DFT results

bare Ir(111), O atom (in C5H7O2; bonded to C, and to Ir of the surface; O-C 1.26 Å, O-surface Ir 2.16 Å) of the adsorbed product of the step Cu(acac)2 → Cu(acac)* + acac*, coverage 0.98 per nm² | r2SCAN ΔSCF on r2SCAN+rVV10 geometries (remark: not checked against measurements; the product may have lower forms) | work-function-corrected O 1s binding energy shift vs. O with 2 bonded H neighbours in H2O vapour (Φ of the adsorbate-free surface added): -3.30 eV | oxygen 1s chemical shift (initial-state part, relative to oxygen bonded to 2 H in H2O vapour, after adding the work function of the surface without adsorbates): 1.84 eV | final-state (FS) term of the O 1s CLS (ref. O bound to 2 H in H2O gas, adsorbate-free surface WF added): -5.14 eV
Ga dangling bond with As, As, O back bonds plus an extra S, near the interface of Al2O3 and cation-terminated In0.5Ga0.5As(001), 0.4 Å below interface 1 on the In0.5Ga0.5As side, top Al2O3/cation-terminated In0.5Ga0.5As(001) interface | TASK (remark: one site in one model; shallow levels aren't counted; a lower structure may be missing; the passivant also bonds to other atoms) | energetically favoured charge state with EF at the top of the In0.5Ga0.5As valence band: 1 e | stable charge q at the In0.5Ga0.5As conduction-band edge Fermi level position: -1 e
amorphous In-Zn-O with In:Zn = 1:3, Zn atom (bonded to 4 O; 3.79 Å from the defect) at an O vacancy holding one H (charge +1; as H on metal; the missing O was bonded to 1 In and 3 Zn; nearest metals Zn at 2.0 Å, Zn at 2.1 Å, In at 2.4 Å, Zn at 2.8 Å and Zn at 3.4 Å) | DFT-r2SCAN (remark: such values missed their lab check; a learned potential made the glass) | C_Q(⁶⁷Zn): 23.3 MHz | ηQ: 0.28
monoclinic HfO2, Y(Hf)-Nb(Hf) pair, charge +1, spin 1/2, about C1 symmetry, nucleus: O with 3 Hf at 2.03 to 2.16 Å, 2.74 Å from the atom with the most spin | DFT-HSE06 | ¹⁷O HFC principal value Aii (lowest in magnitude): -0.08 MHz | ¹⁷O HFC principal value Aii (second largest in magnitude): 0.29 MHz | largest-magnitude principal value of the ¹⁷O hyperfine tensor: -31.3 MHz | core spin-polarisation contribution to A_iso(¹⁷O): 8.80 MHz
I41/amd TiO2 (anatase) as a freestanding (101) slab 6 cation layers thick, bare 2×1 supercell of 39 Å² with 2 Y substituting for Ti and 1 O vacancy, dopants in cation layer 2 from the surface | one-shot HSE06 on r2SCAN+rVV10 orbitals and geometries (remark: not checked against measurements) | solution energy (taking up bixbyite Y2O3 and giving off rutile TiO2): 0.909 eV per Y
gas-phase dissociation Ni(OH)(hfac)⁺ → Ni(hfac)⁺ + OH, hfac: hexafluoroacetylacetonato | ωB97M-V//ωB97X-D3(BJ) (remark: not checked against measurements; a ground state's spin is unsure; spin-contaminated) | 0 K dissociation energy: 1.98 eV
clean Si(100)-p(2×2) with buckled dimers, C atom (bonded to 3 H and N; one of 8 alike) of intact adsorbed Zr(NMe2)4, surface concentration Γ = 0.85 nm⁻² | r2SCAN ΔSCF on r2SCAN+rVV10 geometries (remark: not checked against measurements) | C 1s XPS binding-energy shift referenced to the 8-atom mean for C bonded to 3 H and N in gaseous Zr[N(CH3)2]4: 0.08 eV | initial-state part of the C 1s shift (relative to C bonded to 3 H and N in gaseous Zr(NMe2)4, a mean over 8 such atoms): 1.46 eV | ΔEFS(C 1s) relative to C bonded to 3 H and N in gaseous Zr(NMe2)4, averaged over 8 such atoms: -1.38 eV
rupture of the Si–O linkage of Si(C2H5)(CH3)2–OSiH3 by aqueous HF, as a cluster model of a silylated oxide or low-k film, with 3 extra explicit water molecules and 1 M etchant, via an associative route other than the lowest route identified | r2SCAN-D4/SMD//B3LYP-D4 (remark: this method missed its lab check) | activation free energy at 25 °C (largest rise from the reactants or any earlier minimum): 105.9 kJ/mol